{"formula": "Zr₂O", "sg": "P3̄1m, trigonal", "case": "neutral O vacancy (V_O) (site 1 of 2), 27-atom supercell, Zr-rich conditions", "xc": "DFT (LDA)", "remark": "doubtful: it includes the strain energy of another functional's geometry", "formation energy [eV]": 0.23}
{"formula": "TaWMoSe₆", "sg": "Cm, monoclinic", "case": "neutral Se vacancy (V_Se) (site 4 of 6), 27-atom simulation cell, with respect to the elemental phases", "xc": "DFT-r2SCAN", "remark": "doubtful: it includes the strain energy of another functional's geometry", "formation energy [eV]": 2.98}
{"formula": "InGa₃Al₄As₈", "sg": "C2, monoclinic", "case": "neutral Al-on-Ga antisite defect (Al_Ga) (site 1 of 2), 32-atom simulation cell, with respect to the elemental phases", "xc": "PET-MAD-S 1.6 (machine-learned potential)", "formation energy [eV]": -0.36}
{"formula": "MgCdZn8Te10", "sg": "P1", "case": "neutral H interstitial, 40-atom cell, from the pure elements", "xc": "r2SCAN+D3(BJ)-ATM", "remark": "doubtful", "formation energy [eV]": 2.11}
{"formula": "Hf₂ZrS₄Se₂", "sg": "P3̄m1, trigonal", "case": "neutral Zr interstitial (Zrᵢ), 36-atom simulation cell, with respect to the elemental phases", "xc": "r2SCAN+D3(BJ)", "remark": "doubtful", "formation energy [eV]": -1.84}
{"formula": "Ag3AsO4", "sg": "P-1", "case": "neutral Ag interstitial, 32-atom cell, from the pure elements", "xc": "DFT-PBEsol", "formation energy [eV]": 1.21}
{"formula": "HfTaSe", "sg": "P4/nmm, tetragonal", "case": "neutral Hf vacancy (V_Hf), 24-atom simulation cell, with respect to the elemental phases", "xc": "HSE06+D3(BJ)", "remark": "doubtful: it includes the strain energy of another functional's geometry", "formation energy [eV]": 3.45}
{"formula": "ScVPd₁₄", "sg": "P4/mmm, tetragonal", "case": "neutral Pd vacancy (Vac_Pd) (site 4 of 5), 32-atom simulation cell, with respect to the elemental phases", "xc": "PET-OMat-S (machine-learned potential)", "formation energy [eV]": 1.45}
{"formula": "Sc3Ga", "sg": "Pm-3m", "case": "neutral Ga vacancy, 32-atom cell, Sc-rich", "xc": "DFT-r2SCAN", "formation energy [eV]": 2.60}
{"formula": "Ca3Ag3As2Sb", "sg": "P31m", "case": "neutral Ag-on-As antisite, 27-atom cell, from the pure elements", "xc": "vdW-DF-cx", "remark": "doubtful: it includes the strain energy of another functional's geometry", "formation energy [eV]": 2.80}
{"formula": "Pt₂Cu₄Al₉", "sg": "R3, rhombohedral", "case": "neutral Al vacancy (V_Al) (site 5 of 5), 30-atom simulation cell, with respect to the elemental phases", "xc": "r2SCAN+D3(BJ)", "formation energy [eV]": 1.52}
{"formula": "Ti₂Rh₅Si", "sg": "Pbam, orthorhombic", "case": "neutral Rh-on-Si antisite defect (Rh_Si), 32-atom simulation cell, with respect to the elemental phases", "xc": "OFR2", "remark": "doubtful: it includes the strain energy of another functional's geometry", "formation energy [eV]": 2.85}
{"formula": "Mg₆In₂N", "sg": "P4/mmm, tetragonal", "case": "neutral Ne interstitial (Neᵢ), 36-atom simulation cell, with respect to the elemental phases", "xc": "PET-OMAD-S (machine-learned potential)", "formation energy [eV]": 2.39}
{"formula": "Pt3Ni4Ge4", "sg": "P3m1", "case": "neutral Ni vacancy (next to 6 Ge, 3 Ni and 4 Pt), 33-atom cell, from the pure elements", "xc": "DFT-r2SCAN", "formation energy [eV]": 0.14}
{"formula": "Mo₃VS₅Se₃", "sg": "P3m1, trigonal", "case": "neutral Mo vacancy (Vac_Mo) (site 3 of 3), 36-atom simulation cell, with respect to the elemental phases", "xc": "HSE06+D3(BJ)", "remark": "doubtful: it includes the strain energy of another functional's geometry", "formation energy [eV]": 6.92}
{"formula": "NbRh2Zn", "sg": "I4/mmm", "case": "neutral Nb-on-Zn antisite, 32-atom cell, from the pure elements", "xc": "DFT-PBEsol", "formation energy [eV]": 0.93}